Task: estimate the r²SCAN result for a neutral magnesium vacancy (V_Mg) in MgMoF5 [C2/c] (28-atom cell) (remark: not the ground state).
Answer: net μ_spin per cell 10 μB and largest local spin magnetic moment μ_spin 1.650 μB

Q: What does r²SCAN give for Pb substituting for Ga (site 2 of 4) in In2Ga4P5As [P3m1] (25% Pb) (remark: doubtful: the moment doesn't fit the electron count, so bands are partly filled on this k-mesh)?
A: The net μ_spin per cell is 0.714 μB and the largest local spin magnetic moment μ_spin is 0.173 μB.